First-principles data

Mg2Zn5STe6 in R3m, rhombohedral, with the lattice vectors of Cd2Zn5STe6
functional: HSE06
computed band gap E_g: 1.7 eV

AlNiP in P6_3/mmc, hexagonal, with the lattice vectors of MgNiP
functional: r2SCAN
⟨d_NN⟩: 2.379 Å
average Al-site bond length (12 nearest neighbors): 2.831 Å